First-principles data

PBEsol ΔSCF on r2SCAN geometries gives Mo on W's site next to a vacancy of Se in 2H-WSe2 (P63/mmc) (2H polytype, at the measured lattice, charge 0, atom: Se with 1 Mo at 2.49 Å and 2 W at 2.49 Å, 2.5 Å from the defect) (remark: such values missed their lab check, which had only other elements) a Se 3d binding energy shift with respect to the pristine bulk of -0.12 eV.

r2SCAN ΔSCF gives Sb_Si-Se_Si in c-Si (charge +1, atom: Se with 3 Si at 2.40 Å, part of the defect) (remark: such values missed their lab check, which had only other elements; one k-point can split like atoms by about 0.3 eV; less sure, as charge may have moved towards the hole) a Se 3d BE shift referenced to the selenium-on-silicon defect with charge 0 of 0.06 eV and a Se 3d XPS shift due to final-state effects (referenced to selenium substituting for silicon in the 0 charge state) of 0.15 eV.